Computed values

Within DFT (PBEsol), Hf diffusion along the Σ5 (210)[001] symmetric tilt grain boundary in fcc Rh (remark: the same calculation in r2SCAN missed its lab check) is found to have a migration energy of the Hf–vacancy pair on Rh sites along [1-20] of 2.39 eV and a Hf interstitial(cy) migration barrier along [001] of 1.90 eV.